{"compound": "monoclinic Ca2HoTaO6", "space_group": "P2_1/c", "method": "r²SCAN", "shear modulus [GPa]": 87, "tensile modulus [GPa]": 219}
{"compound": "rhombohedral Ho2SnI2", "space_group": "R-3m", "method": "r2SCAN+rVV10", "shear modulus [GPa]": 15, "tensile modulus [GPa]": 38}
{"compound": "cubic K2Sn2O3", "space_group": "I2_13", "method": "r²SCAN", "shear modulus [GPa]": 19, "tensile modulus [GPa]": 46}
{"compound": "hexagonal TiIrCu", "space_group": "P6_3/mmc", "method": "r²SCAN", "shear modulus [GPa]": 79, "tensile modulus [GPa]": 212}
{"compound": "Ag12Zn12In11IrSe36", "space_group": "P1", "method": "r2SCAN+rVV10", "shear modulus [GPa]": 16, "tensile modulus [GPa]": 44}
{"compound": "tetragonal LiTi4N5", "space_group": "I4/m", "method": "r²SCAN", "shear modulus [GPa]": 200, "tensile modulus [GPa]": 479}
{"compound": "orthorhombic La2ZnO4", "space_group": "Pnma", "method": "r2SCAN+rVV10", "shear modulus [GPa]": 38, "tensile modulus [GPa]": 100}
{"compound": "monoclinic LiTa3O8", "space_group": "C2/c", "method": "r2SCAN+rVV10", "shear modulus [GPa]": 71, "tensile modulus [GPa]": 180}